Calculated properties

monoclinic Ca₂YNbO₆ [P2₁/c, #14]
functional: Boltzmann equation in r²SCAN
share of the lattice thermal conductivity that is tunnelling between modes in r2SCAN at 300 K: 25.28 %
ratio of the best direction's lattice thermal conductivity to the worst's at 300 K by the Boltzmann equation in r2SCAN: 1.17
lattice thermal conductivity in its worst direction at 300 K by the Boltzmann equation in r2SCAN: 2.54 W/(m K)
mean width of the phonons, as a share of their frequency, in r2SCAN at 300 K: 3.8 %
mean lattice thermal conductivity at 300 K by the Boltzmann equation in r2SCAN: 2.74 W/(m K)